Calculated properties

Q: What does r²SCAN+rVV10 and r²SCAN give for BaAg2SiSe2S2 in C2 (remark: signs depend on the cell's orientation)?
A: The piezoelectric stress coefficient (e34) is 0.00 C/m² and the piezoelectric stress coefficient (e36) is -0.05 C/m².

Task: estimate the r²SCAN and HSE06 result for Gd5Lu3O12 in I212121 (remark: signs depend on the cell's orientation).
Answer: piezoelectric stress coefficient (e14) 0.01 C/m², piezoelectric stress coefficient (e25) 0.01 C/m² and piezoelectric stress coefficient (e36) 0.03 C/m²

Q: What does r²SCAN+U and HSE06 give for FeV(P2O7)2 in P1 (remark: signs depend on the cell's orientation)?
A: The piezoelectric stress coefficient (e31) is -0.16 C/m², the piezoelectric stress coefficient (e32) is -0.04 C/m², the piezoelectric stress coefficient (e33) is -0.01 C/m², the piezoelectric stress coefficient (e34) is 0.10 C/m², the piezoelectric stress coefficient (e35) is 0.00 C/m² and the piezoelectric stress coefficient (e36) is 0.06 C/m².

Task: estimate the r²SCAN+U and HSE06 result for Zr9VO20 in P1 (remark: signs depend on the cell's orientation).
Answer: piezoelectric stress coefficient (e31) 0.32 C/m², piezoelectric stress coefficient (e32) -0.12 C/m², piezoelectric stress coefficient (e33) 0.34 C/m², piezoelectric stress coefficient (e34) 0.07 C/m², piezoelectric stress coefficient (e35) -0.10 C/m² and piezoelectric stress coefficient (e36) -0.06 C/m²

Task: estimate the PBEsol+U result for RhF4 in Fdd2 (remark: signs depend on the cell's orientation).
Answer: piezoelectric stress coefficient (e15) -0.07 C/m², piezoelectric stress coefficient (e24) -0.02 C/m², piezoelectric stress coefficient (e31) -0.15 C/m², piezoelectric stress coefficient (e32) -0.17 C/m² and piezoelectric stress coefficient (e33) -0.23 C/m²

Task: estimate the r²SCAN+rVV10 and r²SCAN result for CdInSbTe in R3m (remark: signs depend on the cell's orientation).
Answer: piezoelectric stress coefficient (e15) 0.03 C/m², piezoelectric stress coefficient (e22) 0.01 C/m², piezoelectric stress coefficient (e31) -0.01 C/m² and piezoelectric stress coefficient (e33) -0.01 C/m²

Task: estimate the r2SCAN result for YCuSe2 in P3m1 (remark: signs depend on the cell's orientation).
Answer: piezoelectric stress coefficient (e15) -0.20 C/m², piezoelectric stress coefficient (e22) 0.19 C/m², piezoelectric stress coefficient (e31) -0.08 C/m² and piezoelectric stress coefficient (e33) -0.18 C/m²

Task: estimate the r2SCAN result for Mg2VO3(PO4) in Cm (remark: signs depend on the cell's orientation).
Answer: piezoelectric stress coefficient (e11) 1.95 C/m², piezoelectric stress coefficient (e12) -0.20 C/m², piezoelectric stress coefficient (e13) -0.04 C/m², piezoelectric stress coefficient (e15) -0.62 C/m², piezoelectric stress coefficient (e24) -0.01 C/m² and piezoelectric stress coefficient (e26) 0.09 C/m²